## CNTaZr [P4/mmm], (001) slab, slab: large
learned potential, on a structure that it relaxed and DFT didn't results
H adsorption energy from a machine-learned potential (geometry optimized with that potential, not DFT): -0.10 eV
S adsorption energy from a machine-learned potential (geometry optimized with that potential, not DFT): -1.35 eV
ΔΔE_ads(H − S) with both relaxation and energies from a machine-learning interatomic potential and no DFT relaxation: 1.25 eV

## BiNaS₂Y₂ [P-3m1], (0001) slab
learned potential, on a structure that it relaxed and DFT didn't results
H adsorption energy from a machine-learned potential (geometry optimized with that potential, not DFT): 0.74 eV

## PbPt4Te3 [Pm], (001) surface
learned potential, on a structure that it relaxed and DFT didn't results
H adsorption energy from a machine-learned potential (geometry optimized with that potential, not DFT): 0.22 eV

## TiCd3 [P63/mmc], (0001) surface
learned potential, on a structure that it relaxed and DFT didn't results
H adsorption energy from a machine-learned potential (geometry optimized with that potential, not DFT): 0.25 eV
adsorption energy of OH predicted by a machine-learned interatomic potential on its own optimized structure, with no DFT optimization: -0.24 eV
adsorption energy difference (H minus OH) from a machine-learning interatomic potential at its own optimized geometry without DFT reoptimization: 0.49 eV

## Co₇Cu₂FeTe₂ [P3m1], (0001) slab, slab: large
learned potential, on a structure that it relaxed and DFT didn't results
H adsorption energy from a machine-learned potential (geometry optimized with that potential, not DFT): 0.89 eV
adsorption energy of CO predicted by a machine-learned interatomic potential on its own optimized structure, with no DFT optimization: -0.10 eV
adsorption energy difference (H minus CO) from a machine-learning interatomic potential at its own optimized geometry without DFT reoptimization: 0.99 eV

## NiHg3 [P-3m1], (10-10) surface, slab: large
learned potential, on a structure that it relaxed and DFT didn't results
H adsorption energy from a machine-learned potential (geometry optimized with that potential, not DFT): 0.07 eV
O adsorption energy from a machine-learned potential (geometry optimized with that potential, not DFT): 1.70 eV
ΔΔE_ads(H − O) with both relaxation and energies from a machine-learning interatomic potential and no DFT relaxation: -1.63 eV

## TiFe3Co8Ge4 [Pm-3m], (110) surface
learned potential, on a structure that it relaxed and DFT didn't results
H adsorption energy from a machine-learned potential (geometry optimized with that potential, not DFT): -0.80 eV
N adsorption energy from a machine-learned potential (geometry optimized with that potential, not DFT): -0.86 eV
adsorption energy of NH₂ predicted by a machine-learned interatomic potential on its own optimized structure, with no DFT optimization: -0.98 eV

## GeIr₄Te₇ [R3], (10-11) slab, slab: large
learned potential, on a structure that it relaxed and DFT didn't results
H adsorption energy from a machine-learned potential (geometry optimized with that potential, not DFT): -0.89 eV
O adsorption energy from a machine-learned potential (geometry optimized with that potential, not DFT): 1.41 eV
ΔΔE_ads(H − O) with both relaxation and energies from a machine-learning interatomic potential and no DFT relaxation: -2.30 eV

## Bi₃Co [P2₁/c], (010) slab, slab: large
learned potential, on a structure that it relaxed and DFT didn't results
H adsorption energy from a machine-learned potential (geometry optimized with that potential, not DFT): 0.52 eV
S adsorption energy from a machine-learned potential (geometry optimized with that potential, not DFT): 0.03 eV
ΔΔE_ads(H − S) with both relaxation and energies from a machine-learning interatomic potential and no DFT relaxation: 0.49 eV